First-principles data

HfCp(NMe2)3 adsorbed on bare β-Ga2O3(010), undissociated, 0.73 molecules/nm²; r2SCAN+rVV10 (remark: partly dissociated, with a bond stretched by over 18%; the surface is metastable, as it has a lower form; a bond of the surface opens); largest Δd(Hf-C) on adsorption 1.712 angstrom; largest Δd(Hf-N) on adsorption 0.462 angstrom; largest Δd(C-N) on adsorption 0.051 angstrom